First-principles data

Calculations on the Co(Ni) defect in Ni1 P1 Ti1 in Pnma, orthorhombic (1 in 8) with r2SCAN+rVV10 yield an average DOS within approximately ±0.4 eV of the Fermi level of 0.629 states/eV per atom. Calculations on the Zn(Ge) defect (site 1 of 3) in Co6 Ge4 Hf1 Si2 in P312, trigonal (1 in 12) with hybrid DFT (HSE06) (remark: doubtful: the cells may differ in a second way, such as a distortion that only some of them made, so their differences needn't come from the stated change) yield an average DOS within approximately ±0.4 eV of the Fermi level of 0.286 states/eV per atom. With DFT (PBEsol), we obtain for the Pb(Nb) defect (site 2 of 2) in monoclinic Nb6C5 in C2/m, monoclinic (1 in 18) an average DOS within approximately ±0.4 eV of the Fermi level of 0.353 states/eV per atom. With DFT (r2SCAN), we obtain for the Sn(In) defect (6-fold site) in In3 S4 in I4_1/amd, tetragonal (1 in 12) an average DOS within approximately ±0.4 eV of the Fermi level of 0.261 states/eV per atom. Calculations on Bi5 Sb3 Sc10 Te2 in Amm2, orthorhombic with DFT (r2SCAN) yield an average DOS within approximately ±0.4 eV of the Fermi level of 0.323 states/eV per atom and a ΔH_mix relative to Sc5Bi4Te (I4/mmm) and Sc5Sb4Te (I4/mmm) of 1.415 meV atom⁻¹. Calculations on the neutral V(I) defect in Br4 I2 Nb1 Rb2 in I4/mmm, tetragonal (36-atom cell) with r2SCAN+SOC (remark: doubtful: a missing or small moment may come from starting with too little spin, or none) yield an average DOS within approximately ±0.4 eV of the Fermi level of 0.788 states/eV per atom. Calculations on Al6 Ni1 Rh3 in P3m1, trigonal with DFT (LDA) yield an average DOS within approximately ±0.4 eV of the Fermi level of 0.467 states/eV per atom. Calculations on the Zr(Hf) defect in B2 Hf1 Ni2 in I4/mmm, tetragonal (1 in 5) with r2SCAN+SOC yield an average DOS within approximately ±0.4 eV of the Fermi level of 0.515 states/eV per atom. Calculations on a vanadium atom occupying an In lattice site in D019 Ni3In (25% V) with WC (remark: doubtful: the average over energy may be far from the value at the Fermi level itself, and can even change the other way) yield an average DOS within approximately ±0.4 eV of the Fermi level of 1.078 states/eV per atom. Calculations on the Hf(Y) defect (6-fold site) in In3 Y5 in C2/c, monoclinic (1 in 20) with BEEF-vdW (remark: doubtful: the average over energy may be far from the value at the Fermi level itself, and can even change the other way) yield an average DOS within approximately ±0.4 eV of the Fermi level of 1.042 states/eV per atom. With r2SCAN+D3(BJ), we obtain for a neutral Au interstitial in Au2AgTe4 in C2/c (28-atom cell) an average DOS within approximately ±0.4 eV of the Fermi level of 0.371 states/eV per atom. With DFT (PBEsol), we obtain for a neutral Ni vacancy (10-fold site) in YCo4Ni8 in C2/m (26-atom cell) an average DOS within approximately ±0.4 eV of the Fermi level of 1.379 states/eV per atom, a spin polarisation of the electronic states near the Fermi level of -63.10 %, a total magnetization of the cell of 19.58 Bohr magnetons and a maximum spin magnetic moment on a single atom of 1.630 Bohr magnetons.